Calculated properties

| crystal | space group | case | theory | remark | result |
|---|---|---|---|---|---|
| V2HfC2 | R-3m | -1.5% uniaxial strain parallel to [11-20] | r²SCAN | - | c 21.63 Å; theoretical density 8.806 g/cc; mean nearest-neighbour distance 2.075 Å; minimum first-shell distance around V 2.025 Å; longest V bond length in the first coordination shell 2.043 Å; strain averaged over the two transverse directions 0.311 % |
| SnVHfS6 | P3m1 | FM | LDA | - | largest local spin magnetic moment μ_spin 1.023 Bohr magnetons |
| AuNb6Ti | Amm2 | - | PET-MAD-S 1.6 (machine-learned potential) | - | lowest q = 0 optical phonon frequency ν_opt (minus sign if imaginary) 93.71 cm^-1 |
| Hg4CdMgSe2Te4 | C2 | - | GW (G0W0@PBEsol) | - | computed energy gap 2.06 eV |
| NbPb2O4 | I4/mmm | - | HSE06 | doubtful: it includes the strain energy of another functional's geometry | formation energy from the elements -1.68 eV per atom |
| In5GaN5As | Cm | - | LDA | - | DOS near EF (about ±0.4 eV) 0.072 states/eV per atom |
| Hg4Cd2Se3Te3 | P3m1 | - | LDA | - | atomic volume 30.7 Å³ per atom |
| Cu2Fe3Pt3 | Cmmm | - | HSE06 | - | formation energy from the elements -0.34 eV per atom |
| ordered Sn0.5625Si0.4375 | P3m1 | (0001) biaxial strain, ε = -1.5% | GFN1-xTB (tight binding) | - | atomic volume 27.6 Å³ per atom |
| AgF2H | R-3m | - | LDA | - | computed Eg (direct) 1.097 eV |
| Mn2Ba6N6O | R-3 | - | PBEsol+SOC | - | net magnetic moment μ 0.13 μB/atom |
| IrRu9 | P-6m2 | - | TPSS | - | DOS near EF (about ±0.2 eV) 0.823 states/eV per atom |
| BiNbO4 | C2/c | - | SevenNet-l3i5 (machine-learned potential) | - | lowest q = 0 optical phonon frequency ν_opt (minus sign if imaginary) 56.96 cm^-1 |
| ordered In0.4Ga0.6P | Cm | - | PET-OMat-S (machine-learned potential) | - | Voigt–Reuss–Hill shear modulus 39.94 GPa; VRH Young's modulus 100.1 GPa; isotropic Poisson ratio (VRH) 0.253; empirical-model Hv 6.031 GPa; longitudinal sound speed in the polycrystalline material 5.304 km/s; speed of sound (shear waves, polycrystal) 3.050 km/s |
| Sn2TiS6 | P-31m | - | HSE06 | - | computed energy gap 0.99 eV |
| Al5Sb4As | R-3m | - | rVV10 | - | DOS near EF (about ±0.2 eV) 0.472 states/eV per atom |
| La2Fe17 | R-3m | -2% biaxial strain in the (0001) plane | r²SCAN | - | net magnetic moment μ 2.18 μB/atom |
| BiYTl2S4 | P-1 | - | PET-OMAD-S (machine-learned potential) | - | Voigt–Reuss–Hill shear modulus 18.31 GPa; VRH Young's modulus 49.15 GPa; highest zone-center phonon frequency of the computed cell 264.2 cm^-1; energy measured from that of the P2/m ordering with an unlike-pair fraction of 46% 146.3 meV/atom; isotropic Poisson ratio (VRH) 0.342; longitudinal sound speed in the polycrystalline material 3.311 km/s |
| GaKBr6 | P1 | -1% uniaxial strain parallel to [001] | r²SCAN | doubtful: the k-points may have missed a band edge, or a crossing of bands | effective mass of electrons 2.35 m0 |
| CuYSe2 | C2/m | - | PET-OMAD-S (machine-learned potential) | without LO-TO splitting | maximum zone-center phonon frequency (no LO-TO splitting) 207 cm^-1 |
| AgTeS2 | Pmn21 | at a pressure of 1 GPa | HSE06 | - | atomic volume 24.1 Å³ per atom |
| In2Sc6N | Fm-3m | - | TM | - | atomic volume 20.0 Å³ per atom |
| Ti4MoN5 | I4/mmm | - | r²SCAN | - | formation energy from the elements -1.62 eV per atom |
| ordered Sn0.5Ge0.5Se2 | P-42c | - | GGA-PBEsol | - | atomic volume 28.1 Å³ per atom |
| NaAgBaSe2 | Cmme | cell parameters taken from BaAgCuSe2 | HSE06 | - | speed of sound (shear waves, polycrystal) 1.906 km/s; θD from elastic constants 218.5 K |
| Cs2NaNbOF5 | I4mm | -0.5% uniaxial strain along [110] | LDA | - | DOS near EF (about ±0.2 eV) 0.542 states/eV per atom |
| ordered Nb0.75Ta0.25Co | P4/mmm | - | MACE-MPA-0 (machine-learned potential) | doubtful: it relaxed to a cell whose proportions differ from the given one's by over 8% | formation energy from the elements -0.05 eV per atom |
| Ga5C3N | P63mc | - | PET-MAD-S 1.6+D3(BJ) (machine-learned potential) | - | lowest q = 0 optical phonon frequency ν_opt (minus sign if imaginary) 51.66 cm^-1 |
| PdHf2As4 | P-4m2 | strained +2.25% in shear between [110] and [001] | PET-OMAD-S (machine-learned potential) | - | strain energy 1.759 meV/atom; τ_shear 1.373 GPa |
| AlNi7Ge2 | I4/mmm | - | GGA-PBEsol | - | computed energy gap 0.00 eV |
| Zn2Pt4Sc3 | C2/m | - | GGA-PBEsol | - | incompressibility 135 GPa |
| CoZn | P4/mmm | - | optB88-vdW | - | DOS near EF (about ±0.2 eV) 1.575 states/eV per atom; ⟨vF⟩ 2.295 10⁵ m/s; electron spin polarization in an energy window around EF -77.53 %; largest local spin magnetic moment μ_spin 1.078 Bohr magnetons |